crystal; space group; system; functional; result; expt.
Na2O; Fm-3m; at 5 GPa; PET-OMAD-S (machine-learned potential); "Tr(κL)/3 at 300 K 11.90 W/(m K); κl,avg (300 K, no isotope scattering) 11.90 W/(m K)"; -
O3-RhNaO2; R-3m; -3% biaxial strain parallel to (0001); PET-OMat-S (machine-learned potential); "Tr(κL)/3 at 300 K 31.16 W/(m K); basal-plane (⊥ c) lattice thermal conductivity at T = 300 K 43.30 W/(m K); c-axis component of the lattice thermal conductivity tensor at 300 K 6.886 W/(m K); κl,avg (300 K, no isotope scattering) 31.20 W/(m K)"; -
B3 AlP; -; -; DFT-PBEsol; "Tr(κL)/3 at 300 K 86.18 W/(m K); κl,avg (300 K, no isotope scattering) 86.18 W/(m K)"; thermal conductivity = 0.9 W/(cm K) (300 K)
cubic CdTe; -; -; PET-MAD-S 1.6 (machine-learned potential); "Tr(κL)/3 at 300 K 5.914 W/(m K); κl,avg (300 K, no isotope scattering) 6.045 W/(m K)"; thermal conductivity = 0.06 W/(cm K) (298 K, approximate value)